| Crystal | System | Functional | Remark | log10 of the reactive uptake coefficient at 300 °C, excluding site blocking by the layer |
|---|---|---|---|---|
| CH₃CH₂OH(ads) → CH₃CH₂O(ads) + H(ads) on acetylacetonate-covered Ir(111) (3.1 ligands/nm²) | 1.61 nm² cell, acac: acetylacetonate | harmonic transition-state theory on r2SCAN+rVV10//rev-vdW-DF2 | the same calculation in rev-vdW-DF2 missed its lab check on clean surfaces' barriers; the layer has a lower arrangement that the search missed; the layer rearranges into a lower form than its reference; the search may have missed a lower arrangement of the layer; any barrier to entering the layer is left out | -4.4 |